Calculated properties

Q: What does PET-OMAD-S (machine-learned potential) give for tetragonal GeSi4 [I-4m2] (at p = 1.5 GPa) (remark: without LO-TO splitting)?
A: The highest zone-center phonon is 499 cm⁻¹.

Q: What does PET-MAD-S 1.6+D3(BJ) (machine-learned potential) give for TaRuAs [F-43m]?
A: The longitudinal speed of sound in a polycrystal is 5.063 km/s, the transverse speed of sound in a polycrystal is 2.488 km/s and the elastic Debye temperature is 322.3 K.

Task: estimate the PBEsol result for η-Ti3N2 (at p = 15 GPa).
Answer: calculated band gap 0.00 eV

Task: estimate the MACE-MPA-0 (machine-learned potential) result for tetragonal Ti6Au4InPb [I4/mmm].
Answer: formation energy -0.23 eV per atom

Q: What does PBEsol give for YNiCdSi2 [I-4m2] (remark: without LO-TO splitting)?
A: The highest zone-center phonon is 474 cm⁻¹.

Q: What does r2SCAN+SOC give for tetragonal TiAu4 [I4/m] (under uniaxial strain of -1.5% in the [100] direction)?
A: The density of states within about 0.2 eV of the Fermi level is 0.620 states/eV per atom.

Task: estimate the LDA result for hexagonal AlZr4InC2 [P-6m2].
Answer: density of states within about 0.2 eV of the Fermi level 0.321 states/eV per atom

Task: estimate the PBEsol result for hexagonal CaNiCuSi [P-6m2].
Answer: lowest optical phonon at the zone centre (negative if imaginary) 58.31 cm⁻¹, resistivity from phonons at 300 K (in the basal plane) 7.740 μΩ cm, resistivity from phonons at 300 K (along c) 59.18 μΩ cm, electron-phonon coupling constant λ 0.289 and electrons' mean free path at 300 K 10.59 nm

Q: What does TASK give for zinc-blende CdS (under uniaxial strain of +0.5% in the [001] direction)?
A: The calculated smallest direct gap is 2.598 eV.
In experiments on unstrained CdS (sphalerite, F-43m), the band gap is 2.4 eV.

Task: estimate the PBEsol on HSE06 bands + SOC result for trigonal SrCd2P2 [P-3m1].
Answer: electron mobility at 300 K (mean over directions) 890.5 cm²/(V s), electron mobility at 300 K (in the basal plane) 985.0 cm²/(V s), electron mobility at 300 K (along c) 701.6 cm²/(V s), hole mobility at 300 K (mean over directions) 126.6 cm²/(V s), hole mobility at 300 K (in the basal plane) 150.2 cm²/(V s) and hole mobility at 300 K (along c) 79.58 cm²/(V s)

Task: estimate the r²SCAN result for orthorhombic Ir6Cd3Al2Ga [Cmmm].
Answer: formation energy -0.35 eV per atom

Q: What does HSE06 give for orthorhombic BaAgInSn2 [Imm2]?
A: The formation energy is -0.45 eV per atom.

Q: What does HSE03 give for orthorhombic Y2PtAl [Amm2]?
A: The calculated band gap is 0.00 eV.

Q: What does MACE-MPA-0+D3(BJ) (machine-learned potential) give for triclinic Li4Sn2Se3STe2 [P1]?
A: The shear modulus (Hill average) is 9.83 GPa, the Young's modulus (Hill average) is 26.35 GPa, the Poisson's ratio (Hill average) is 0.340, the longitudinal speed of sound in a polycrystal is 3.098 km/s, the transverse speed of sound in a polycrystal is 1.525 km/s and the elastic Debye temperature is 172.4 K.

Q: What does PET-MAD-S 1.6+D3(BJ) (machine-learned potential) give for CsSnGaF6 [P1] (-3.6% uniaxial strain along [001])?
A: The volume is 17.3 Å³ per atom.

Q: What does r2SCAN+SOC give for orthorhombic Ti3Ir2NiZnAl2 [Amm2]?
A: The density of states within about 0.2 eV of the Fermi level is 0.472 states/eV per atom.